BaAgScTe<sub>3</sub> (barium silver scandium telluride) (Cmcm), temperature: 600, bands: hse06, carriers: electrons, doping: 19; strained cells' levels (r2SCAN, without spin-orbit coupling); conduction-band deformation potential: 0.8 eV
MgCd2ZnSb4 (P21), temperature: 600, bands: hse06, carriers: electrons, doping: 19; strained cells' levels (r2SCAN, without spin-orbit coupling); conduction-band deformation potential: 1.9 eV
CsSnSb (cesium tin antimonide) (P6<sub>3</sub>mc), temperature: 600, bands: hse06, carriers: electrons, doping: 19; strained cells' levels (r2SCAN, without spin-orbit coupling); conduction-band deformation potential: 2.5 eV
Zn3Sb2Se6 (I-43m), temperature: 900, bands: hse06, carriers: electrons, doping: 19; strained cells' levels (r2SCAN, without spin-orbit coupling); conduction-band deformation potential: 0.5 eV
Sn<sub>2</sub>GeTe<sub>3</sub> (P3m1), temperature: 600, bands: hse06, carriers: electrons, doping: 19; strained cells' levels (r2SCAN, without spin-orbit coupling); conduction-band deformation potential: 2.7 eV
Sn<sub>2</sub>SbTe<sub>2</sub> (R3m), temperature: 300, bands: hse06, carriers: electrons, doping: 19; strained cells' levels (r2SCAN, without spin-orbit coupling); conduction-band deformation potential: 2.8 eV
ordered PbSn<sub>0.5</sub>Ge<sub>0.5</sub>Te<sub>2</sub> (Cm), temperature: 600, bands: hse06, carriers: electrons, doping: 19; strained cells' levels (r2SCAN, without spin-orbit coupling); conduction-band deformation potential: 3.5 eV
Cd<sub>3</sub>Te<sub>2</sub>S (P3m1); strained cells' levels (r2SCAN, without spin-orbit coupling); conduction-band deformation potential: 3.3 eV
Ga<sub>2</sub>Te<sub>5</sub> (digallium pentatelluride) (I4/m), temperature: 600, bands: hse06, carriers: electrons, doping: 19; strained cells' levels (r2SCAN, without spin-orbit coupling); conduction-band deformation potential: 1.1 eV
pyrite-type CdSe<sub>2</sub>; strained cells' levels (r2SCAN, without spin-orbit coupling); conduction-band deformation potential: 2.5 eV
BiInSe (bismuth indium selenide) (Pnma), temperature: 600, bands: hse06, carriers: electrons, doping: 19; strained cells' levels (r2SCAN, without spin-orbit coupling); conduction-band deformation potential: 2.2 eV
La<sub>6</sub>TeO<sub>12</sub> (R-3), temperature: 900, bands: hse06, carriers: electrons, doping: 19; strained cells' levels (r2SCAN, without spin-orbit coupling); conduction-band deformation potential: 2.0 eV
Ag<sub>2</sub>ZnGeTe<sub>4</sub> (I-4), temperature: 300, bands: hse06, carriers: electrons, doping: 19; strained cells' levels (r2SCAN, without spin-orbit coupling); conduction-band deformation potential: 4.4 eV
RuSbAs (P2<sub>1</sub>/c), temperature: 600, bands: hse06, carriers: electrons, doping: 19; strained cells' levels (r2SCAN, without spin-orbit coupling); conduction-band deformation potential: 1.4 eV
LiAg3Ni2O6 (C2/m), temperature: 600, bands: hse06, carriers: electrons, doping: 19; strained cells' levels (r2SCAN, without spin-orbit coupling); conduction-band deformation potential: 2.5 eV
KBaBiUO<sub>7</sub> (Imma), temperature: 900, bands: hse06, carriers: electrons, doping: 19; strained cells' levels (r2SCAN, without spin-orbit coupling); conduction-band deformation potential: 3.2 eV
Cu<sub>3</sub>WSbTe<sub>3</sub> (R3m), temperature: 900, bands: hse06, carriers: electrons, doping: 19; strained cells' levels (r2SCAN, without spin-orbit coupling); conduction-band deformation potential: 0.6 eV
PbSn<sub>3</sub>Se<sub>4</sub> (lead tin selenide) (Pm), temperature: 900, bands: hse06, carriers: electrons, doping: 19; strained cells' levels (r2SCAN, without spin-orbit coupling); conduction-band deformation potential: 3.5 eV
BaNiC<sub>2</sub> (barium nickel carbide) (P4<sub>1</sub>), temperature: 600, bands: hse06, carriers: electrons, doping: 19; strained cells' levels (r2SCAN, without spin-orbit coupling); conduction-band deformation potential: 0.9 eV
ZnSb<sub>2</sub> (zinc antimonide) (Pna2<sub>1</sub>), temperature: 600, bands: hse06, carriers: electrons, doping: 19; strained cells' levels (r2SCAN, without spin-orbit coupling); conduction-band deformation potential: 1.6 eV
GeSb<sub>2</sub>Te (R3m), temperature: 600, bands: hse06, carriers: electrons, doping: 19; strained cells' levels (r2SCAN, without spin-orbit coupling); conduction-band deformation potential: 2.9 eV
AgBeAuSiTe<sub>4</sub> (I-4), temperature: 600, bands: hse06, carriers: electrons, doping: 19; strained cells' levels (r2SCAN, without spin-orbit coupling); conduction-band deformation potential: 4.1 eV
KNaGa<sub>2</sub>BiSb<sub>7</sub> (Pmn2<sub>1</sub>), temperature: 600, bands: hse06, carriers: electrons, doping: 19; strained cells' levels (r2SCAN, without spin-orbit coupling); conduction-band deformation potential: 3.6 eV
HgS (mercury sulfide) (Pnma), temperature: 600, bands: hse06, carriers: electrons, doping: 19; strained cells' levels (r2SCAN, without spin-orbit coupling); conduction-band deformation potential: 2.2 eV
AgHg2AlTe4 (I-4), temperature: 300, bands: hse06, carriers: electrons, doping: 19; strained cells' levels (r2SCAN, without spin-orbit coupling); conduction-band deformation potential: 5.6 eV
ordered SnTe<sub>0.5</sub>Se<sub>0.5</sub> (P2<sub>1</sub>), temperature: 600, bands: hse06, carriers: electrons, doping: 19; strained cells' levels (r2SCAN, without spin-orbit coupling); conduction-band deformation potential: 4.8 eV
Bi<sub>6</sub>PoO<sub>12</sub> (R-3), temperature: 900, bands: hse06, carriers: electrons, doping: 19; strained cells' levels (r2SCAN, without spin-orbit coupling); conduction-band deformation potential: 2.7 eV
Cs2BiVO6 (Pnma), temperature: 900, bands: hse06, carriers: electrons, doping: 19; strained cells' levels (r2SCAN, without spin-orbit coupling); conduction-band deformation potential: 2.8 eV
InGaTe5 (I-4), temperature: 600, bands: hse06, carriers: electrons, doping: 19; strained cells' levels (r2SCAN, without spin-orbit coupling); conduction-band deformation potential: 1.0 eV
Sc<sub>6</sub>MoO<sub>12</sub> (scandium molybdenum oxide) (R-3); strained cells' levels (r2SCAN, without spin-orbit coupling); conduction-band deformation potential: 1.2 eV
BiCuS2 (Pnma), temperature: 600, bands: hse06, carriers: electrons, doping: 19; strained cells' levels (r2SCAN, without spin-orbit coupling); conduction-band deformation potential: 1.7 eV
wurtzite GaAs (P63mc), temperature: 300, bands: hse06, carriers: electrons, doping: 18; strained cells' levels (r2SCAN, without spin-orbit coupling); conduction-band deformation potential: 8.3 eV